| Crystal | Symmetry | System | Functional | Remark | Cleavage energy [J m⁻²] |
|---|---|---|---|---|---|
| rhombohedral Sb2Se3 | R-3m | sheet, 2 layers | optB88-vdW | doubtful: it includes the strain energy of another functional's geometry | 0.36 |
| tetragonal BiOBr | P4/nmm | sheet, 3 layers | MACE-MPA-0+D3(BJ) (machine-learned potential) | - | 0.33 |